Simulation summary

| formula | symmetry | case | theory | result |
|---|---|---|---|---|
| Cr3Si-type V3As(211) surface | - | terminated by V over VAs | DFT-r2SCAN | change in distance of the outermost V atoms from the slab midplane on relaxation -0.23 Å |
| orthorhombic UTcC2(001) surface | Pnma, no. 62 | terminated by C over U | DFT-r2SCAN | change in distance of the outermost C atoms from the slab midplane on relaxation -0.27 Å |
| orthorhombic Y11Ni4In9(100) surface | Cmmm, no. 65 | terminated by 2 In (out of Ni2In2) over a half-occupied layer of Y, Y, 2 Ni (out of Ni2In2) and 2 In | DFT-r2SCAN | change in distance of the outermost In atoms from the slab midplane on relaxation -0.19 Å |
| tetragonal Ti3Ge(100) surface | I-4, no. 82 | terminated by Ti over Ge and Ti | DFT-r2SCAN | change in distance of the outermost Ti atoms from the slab midplane on relaxation -0.23 Å |
| orthorhombic Sr3Al2Ge2(001) surface | Immm, no. 71 | terminated by Sr over Ge | DFT-r2SCAN | change in distance of the outermost Sr atoms from the slab midplane on relaxation -0.01 Å |
| trirutile magnesium antimonate(110) surface | - | terminated by 3 O over Mg2Sb4O6 | DFT-r2SCAN | change in distance of the outermost O atoms from the slab midplane on relaxation 0.07 Å |
| monoclinic AgZnGaTe3(010) surface | Cm, no. 8 | terminated by AgZnGaTe3 over AgZnGaTe3 | r²SCAN+rVV10 | change in distance of the outermost Ag atoms from the slab midplane on relaxation -0.59 Å; change in distance of the outermost Zn atoms from the slab midplane on relaxation -0.61 Å; change in distance of the outermost Ga atoms from the slab midplane on relaxation -0.59 Å |
| cubic Fe3Pt(111) surface | Fm-3m, no. 225 | terminated by a half-occupied layer of Fe over Fe and Pt | DFT-r2SCAN | change in distance of the outermost Fe atoms from the slab midplane on relaxation -0.30 Å |
| orthorhombic BaAg2VS4(001) surface | I222, no. 23 | terminated by Ag over 2 S | DFT-r2SCAN | change in distance of the outermost Ag atoms from the slab midplane on relaxation -0.28 Å |
| orthorhombic Fe3Pd2Pt(131) surface | Cmmm, no. 65 | terminated by Fe3Pd2Pt over Fe3Pd2Pt | DFT-r2SCAN | change in distance of the outermost Fe atoms from the slab midplane on relaxation -0.11 Å; change in distance of the outermost Pd atoms from the slab midplane on relaxation 0.03 Å; change in distance of the outermost Pt atoms from the slab midplane on relaxation -0.05 Å |
| InAlN2 | Pna21 | (100) surface, ending in InN over Al | DFT-r2SCAN | change in distance of the outermost In atoms from the slab midplane on relaxation -0.14 Å; change in distance of the outermost N atoms from the slab midplane on relaxation -0.07 Å |
| monoclinic PbSe2 (lead diselenide) | C2/m, no. 12 | (111) surface, terminated by Se over Se and Pb | r²SCAN+rVV10 | change in distance of the outermost Se atoms from the slab midplane on relaxation -0.05 Å |
| hexagonal BaZnGe(10-12) surface | P6_3/mmc, no. 194 | terminated by ZnGe over 2 Ba | DFT-r2SCAN | change in distance of the outermost Zn atoms from the slab midplane on relaxation -0.30 Å; change in distance of the outermost Ge atoms from the slab midplane on relaxation -0.24 Å |
| orthorhombic Sr4(CN2)N2(101) surface | Pnma, no. 62 | terminated by Sr over N, N (out of CN), Sr, C (out of CN) and 2 N | DFT-r2SCAN | change in distance of the outermost Sr atoms from the slab midplane on relaxation 0.16 Å |
| hexagonal Hf5Si3(10-11) surface | P6_3/mcm, no. 193 | terminated by a half-occupied layer of Hf over Si | DFT-r2SCAN | change in distance of the outermost Hf atoms from the slab midplane on relaxation -0.26 Å |
| monoclinic CoBi3(010) surface | P2_1/c, no. 14 | terminated by Bi over 2 Bi | r²SCAN+rVV10 | change in distance of the outermost Bi atoms from the slab midplane on relaxation 0.07 Å |
| trigonal Ba3SrTa2O9(0001) surface | P-3m1, no. 164 | terminated by a half-occupied layer of Sr over Ba | DFT-r2SCAN | change in distance of the outermost Sr atoms from the slab midplane on relaxation -0.15 Å |
| tetragonal CoNiSi4(101) surface | P4/mmm, no. 123 | terminated by 2 Si over CoNi | DFT-r2SCAN | change in distance of the outermost Si atoms from the slab midplane on relaxation -0.12 Å |
| triclinic NiV2Te2O10(010) surface | P-1, no. 2 | terminated by Te over O | r²SCAN+U | change in distance of the outermost Te atoms from the slab midplane on relaxation -0.55 Å |
| alpha-ditantalum carbide(10-10) surface | - | terminated by Ta over C | DFT-r2SCAN | change in distance of the outermost Ta atoms from the slab midplane on relaxation -0.23 Å |
| NiAs-type PtPb(0001) surface | - | terminated by a half-occupied layer of Pt over Pb | DFT-r2SCAN | change in distance of the outermost Pt atoms from the slab midplane on relaxation -0.40 Å |
| monoclinic CaCr(PO4)2(001) surface | C2/m, no. 12 | terminated by a half-occupied layer of Ca over O | DFT-r2SCAN | change in distance of the outermost Ca atoms from the slab midplane on relaxation -0.38 Å |
| monoclinic KAsOF4(001) surface | P2_1/c, no. 14 | terminated by 2 F over KF | DFT-r2SCAN | change in distance of the outermost F atoms from the slab midplane on relaxation -0.01 Å |
| tetragonal LuPd2Si2(103) surface | I4/mmm, no. 139 | terminated by Pd over Si | DFT-r2SCAN | change in distance of the outermost Pd atoms from the slab midplane on relaxation -0.27 Å |